formula; space group; system; method; result
Ba2Mn2O8Sr; R-3m; -; PBEsol+U; largest spin moment on one atom 1.853 μB
Pt2RhTi3; P4/mmm; -; HSE06; computed band gap 0.00 eV
PtRu2; P-62m; -; r2SCAN+rVV10; density of states within about 0.2 eV of the Fermi level 1.157 states/eV per atom
AlGa3N2P2; Amm2; -; PET-OMat-S (machine-learned potential); lowest optical phonon at the zone centre (negative if imaginary) 93.50 cm⁻¹
C4Hf3Nb; P4/mmm; -; PET-MAD-S 1.6 (machine-learned potential); lowest optical phonon at the zone centre (negative if imaginary) 101.4 cm⁻¹
cubic spinel Ga2O4Zn; -; +1.5% uniaxial strain parallel to [110]; HSE06; "computed smallest direct gap 4.482 eV; energy relative to the unstrained cell 1.720 meV/atom; uniaxial stress, positive in tension 3.534 GPa"
Ti8Si5C; I-4; -; PET-OMat-S (machine-learned potential); volume 14.8 Å³ per atom
HgPbSeTe; Cm; -; r2SCAN; volume 36.1 Å³ per atom